{"compound": "Rb4Hg3Sn3F18", "space_group": "#12", "method": "r2SCAN+rVV10", "formation energy per atom [eV atom⁻¹]": -2.65}
{"compound": "Na6ZnO4", "space_group": "#186", "method": "DFT (r2SCAN)", "formation energy per atom [eV atom⁻¹]": -1.46}
{"compound": "AcGaO", "space_group": "#11", "method": "DFT (r2SCAN)", "formation energy per atom [eV atom⁻¹]": -2.24}
{"compound": "Ta5Mo2Re", "space_group": "P4/mmm", "method": "DFT (r2SCAN)", "formation energy per atom [eV atom⁻¹]": -0.27}
{"compound": "RuCu2AlSi", "space_group": "P4/nmm", "method": "DFT-PBEsol", "formation energy per atom [eV atom⁻¹]": -0.41}
{"compound": "IrBe3", "space_group": "Pm-3n", "method": "DFT (r2SCAN)", "formation energy per atom [eV atom⁻¹]": -0.27}
{"compound": "CsSb(PO4)2", "space_group": "#148", "method": "DFT (r2SCAN)", "formation energy per atom [eV atom⁻¹]": -2.19}
{"compound": "Ca5Sn2As6", "space_group": "#55", "system": "NM calculation", "method": "DFT (r2SCAN)", "formation energy per atom [eV atom⁻¹]": -1.04}
{"compound": "K2Cd2SnAs", "space_group": "P4mm", "method": "DFT (r2SCAN)", "formation energy per atom [eV atom⁻¹]": -0.38}
{"compound": "Rb2Tl2BaV2O8", "space_group": "#166", "method": "r2SCAN+rVV10", "formation energy per atom [eV atom⁻¹]": -2.35}
{"compound": "KInS2", "space_group": "R-3m", "method": "hybrid DFT (HSE06)", "formation energy per atom [eV atom⁻¹]": -1.02}
{"compound": "Pb2Bi2O5", "space_group": "#12", "method": "r2SCAN+rVV10", "formation energy per atom [eV atom⁻¹]": -1.27}
{"compound": "Zr3P2Te2", "space_group": "#166", "method": "r2SCAN+rVV10", "formation energy per atom [eV atom⁻¹]": -1.35}
{"compound": "SrGeH6", "space_group": "#166", "method": "r2SCAN+rVV10", "formation energy per atom [eV atom⁻¹]": -0.11}
{"compound": "RaBaI2F2", "space_group": "#99", "method": "DFT (r2SCAN)", "formation energy per atom [eV atom⁻¹]": -3.17}
{"compound": "Nb2AsS2", "space_group": "#160", "method": "DFT (r2SCAN)", "formation energy per atom [eV atom⁻¹]": -1.03}